| formula | space group | case | method | remark | result |
|---|---|---|---|---|---|
| MgScIrRh | F-43m, #216 | - | TPSS | - | density of states N(E) averaged over approximately EF ± 0.2 eV 0.413 states/eV per atom; mean Fermi velocity ⟨vF⟩ 7.655 10⁵ m/s |
| HfTi4Mn | C2/m, #12 | - | N12 | - | density of states N(E) averaged over approximately EF ± 0.2 eV 0.962 states/eV per atom |
| YScAg2 | P4/mmm, #123 | - | DFT-LDA | - | density of states N(E) averaged over approximately EF ± 0.2 eV 0.783 states/eV per atom; mean Fermi velocity ⟨vF⟩ 3.946 10⁵ m/s |
| Hf2AgIn | P4/mmm, #123 | - | HISS | - | density of states N(E) averaged over approximately EF ± 0.2 eV 0.636 states/eV per atom; mean Fermi velocity ⟨vF⟩ 4.600 10⁵ m/s; Voigt–Reuss–Hill shear modulus 45.29 GPa; polycrystalline Young's modulus (Hill) 119.6 GPa; elastic stiffness constant C11 150.2 GPa; elastic stiffness constant C12 94.10 GPa |
| ScZrRuIr | F-43m, #216 | - | r²SCAN | - | density of states N(E) averaged over approximately EF ± 0.2 eV 0.235 states/eV per atom; Drude ħω_p (rms average over x, y and z) 2.865 eV; ρ × λ (directional average) 31.02 10⁻¹⁶ Ω m² |
| TaWSe3Te | P3m1, #156 | - | DFT-LDA | - | density of states N(E) averaged over approximately EF ± 0.2 eV 0.684 states/eV per atom |
| Cu2ZrP2 | P-3m1 | - | HSE | - | density of states N(E) averaged over approximately EF ± 0.2 eV 0.087 states/eV per atom |
| AlB2-type yttrium disilicide | - | uniaxially strained by +3.6% along [1-100] | AM05 | - | density of states N(E) averaged over approximately EF ± 0.2 eV 0.485 states/eV per atom; mean Fermi velocity ⟨vF⟩ 7.168 10⁵ m/s |
| ordered In0.5Al0.5Sb | P4/mmm, #123 | - | optB88-vdW | - | density of states N(E) averaged over approximately EF ± 0.2 eV 0.662 states/eV per atom |
| Ga2Sb | P63/mmc, #194 | uniaxially strained by -1.2% along [0001] | GGA-PBEsol | doubtful | density of states N(E) averaged over approximately EF ± 0.2 eV 0.418 states/eV per atom; strain energy per atom 0.557 meV/atom |
| W2N3 | P63/mmc | - | optPBE-vdW | - | density of states N(E) averaged over approximately EF ± 0.2 eV 0.406 states/eV per atom |
| RuRh3 | P4/mmm, #123 | - | GGA-PBEsol | - | density of states N(E) averaged over approximately EF ± 0.2 eV 1.190 states/eV per atom; mean Fermi velocity ⟨vF⟩ 4.930 10⁵ m/s; Voigt–Reuss–Hill shear modulus 189.2 GPa; polycrystalline Young's modulus (Hill) 471.0 GPa; elastic stiffness constant C11 593.5 GPa; elastic stiffness constant C12 121.8 GPa |